Simulation summary

crystal & case & functional & remark & result \\
\hline
freestanding ZrO2 membrane with (112) faces and 8 cation layers, derived from the tetragonal P42/nmc polymorph & indexed on a 3.6 × 3.6 × 5.2 Å cell, with 1 × (O replaced by 2 F) on each face per 37 Å² cell & r2SCAN+rVV10 & not checked against measurements; it may have no barrier to the lower form; only metastable & interlayer spacing between cation layers 1 and 2 (numbered from the surface, averaged over both faces) 1.631 Å; interlayer spacing between cation layers 2 and 3 (numbered from the surface, averaged over both faces) 1.927 Å; interlayer spacing between cation layers 3 and 4 (numbered from the surface, averaged over both faces) 1.796 Å; interlayer spacing between cation layers 4 and 5 (numbered from the surface, averaged over both faces) 1.837 Å \\
reaction HfClBr(g) → HfCl(g) + Br(g) & - & B2GP-PLYP-D3(BJ)//ωB97X-D3(BJ) & not checked against measurements; spin-contaminated & bond dissociation energy at 0 K 4.60 eV \\
gaseous PdOCl & name: chlorooxopalladium & ωB97M-V without VV10//ωB97X-D3(BJ) & - & permanent electric dipole moment 1.93 D \\
elemental silicon (Si) & complex of N at a substitutional site and Au at a substitutional site, charge -1, spin 1/2, about Cs symmetry, nucleus: Si with 3 Si at 2.31 to 2.34 Å and 1 Au at 2.36 Å, 2.36 Å from the atom with the most spin & DD-PBE0 on HSE06 geometries & rough, as it's sensitive to the k-mesh; the isotropic part lacks core polarization & ²⁹Si a_iso 18.6 MHz; axial component b of the ²⁹Si hyperfine tensor (A∥ = a + 2b) 0.59 MHz \\
P42/nmc-phase ZrO2 whose cation sites are 6.25% Er and whose O sites are 1.56% vacant, the vacancies compensating the dopant & clamped to the polar phase's (001) plane at +2% biaxial strain, in its own lowest orientation, one quasi-random Zr30Er2O63 cell & r2SCAN+rVV10 & this method missed its lab check; the tetragonal cell is distorted, and is tetragonal only on average & one third of the trace of the static dielectric tensor at fixed strain 39.3; out-of-plane static dielectric constant (constant strain, c axis in plane) 35.0; minimum principal value of the static relative permittivity tensor at fixed strain 18.5; ε2^S (static, ε1^S ≤ ε2^S ≤ ε3^S, principal values) 32.2; maximum principal value of the clamped static dielectric tensor (constant strain) 67.3 \\
CH3N(CH3)CH2C(CH2)O on Ni-terminated δ-Ni2Si(100), axes b < a < c & - & RPBE//rev-vdW-DF2 & the same calculation in rev-vdW-DF2 missed its lab check & ΔEf [CH4(g)/H2O(g)/NH3(g)/H2(g) reference] 6.14 eV \\
bare (001) face of tetragonal-phase SrTiO3, terminated by a SrO plane & etch step CH3F(g) → CH3 (on 1 O) + F (on 2 Sr) (CH3F breaking its C-F bond), 1.21 nm² cell & r2SCAN+rVV10 & - & TS Bader partial charge on the reacting Sr atom 1.63 e; TS Bader partial charge on the reacting O atom -1.23 e; TS Bader partial charge on the reacting C atom 0.25 e; TS Bader partial charge on the reacting F atom -0.69 e \\
wet-etch step in which HF in water breaks the Si-O bond of the SiO2 cluster model Si(OSiH3)(OH)2-OSiH3 & 3 further explicit waters, etchant at 1 mol/L, associative path & PBE0-D3(BJ)/SMD//B3LYP-D4 & this method missed its lab check & Δ‡G at 25 °C (greatest increase from the reactants or any preceding local minimum) 57.4 kJ mol⁻¹; log10 k (Eyring, per bond, k in s⁻¹, 25 °C, 1 M etchant) 2.7 \\
3C-SiC:Ga (F-43m, [Ga] = 1.8×10²¹ cm⁻³, 3.7% of C sites) & periodic array of neutral dopants, at the undoped r2SCAN lattice, no spin-orbit coupling & HSE06 on r2SCAN geometries & not checked against measurements; the valence band edge is ill-defined & calculated mean energy of the majority-spin Ga p level in the gap (above the valence band edge) 1.19 eV; calculated bottom of the majority-spin Ga p level in the gap (above the valence band edge) 1.00 eV; calculated top of the majority-spin Ga p level in the gap (above the valence band edge) 1.46 eV; electron filling of the majority-spin gallium p level in the bandgap 100 %; share on Ga of the majority-spin Ga p level in the gap 30 % \\
AlMe3 adsorbed on α-quartz SiO2(0001) with 9.7 F per nm² & coverage 0.70 per nm², intact & HSE06-D3//r2SCAN+rVV10 & not checked against measurements; at best metastable, as a reacted form is lower in r2SCAN+rVV10 & adsorption energy referenced to half a gas-phase Al2Me6 dimer 0.06 eV \\
the gas-phase reaction ZrFCl3 → ZrFCl2 + Cl & - & a collision-limit estimate on r2SCAN-D4//PBE0-D3(BJ) & not checked against measurements & upper bound on log10(k∞/s⁻¹) at 200 °C -36.4; upper bound on log10(k∞/s⁻¹) at 300 °C -27.1; upper bound on log10(k∞/s⁻¹) at 400 °C -20.5 \\
borosilicate glass with four B to 15 Si (modelled as Si30B8O72) & reaction B-O + HF → B-F + H-O of one molecule with one B-O bond, at one 1.36 Å bond picked as typical, with the attacked B bonded to 3 O, and the leaving O to 1 B and 1 Si at an angle of 143° to the bond & r2SCAN+rVV10 & barely checked against measurements; the glass is a bond-switching model; probably about 0.2 eV too low, to judge by coupled cluster on molecules & barrier height ΔE‡ relative to the infinitely separated molecule and glass 0.64 eV; activation barrier ΔE‡ referenced to the molecule's most stable precursor state at the bond 1.07 eV \\